compound & system & theory & remark & result \\
\hline
an O vacancy with added 2 H near the interface of amorphous HfO2 on amorphous InGaZn4O7 & 0.6 Å into the amorphous InGaZn4O7 from interface 1 & HISS & one site in one model; a metastable level in HSE06; the same calculation in HSE06 missed its lab check & thermodynamic transition level ε(+1/0) relative to the valence band maximum of amorphous InGaZn$_4$O$_7$ 2.36 eV \\
V_O–H complex near the a-Al$_2$O$_3$/a-InGaZn$_4$O$_7$ interface & 6.4 angstroms inside the InGaZn$_4$O$_7$ (amorphous) from interface 1 & HISS & one site in one model; the glass itself may hold the carrier; the passivant doesn't stay bonded at the defect; includes a wider rearrangement of the stack; the same calculation in HSE06 missed its lab check & thermodynamic transition level ε(+3/+1) relative to the valence band maximum of amorphous InGaZn$_4$O$_7$ 2.52 eV \\